## ordered WS1.5Se0.5 in Pm, No. 6
HSE06@PBE results
calculated bandgap: 1.28 eV

## ordered CsPbBr0.5Cl2.5 in I4/mmm, No. 139
DFT (PBEsol) results
electron effective mass: 0.22 m0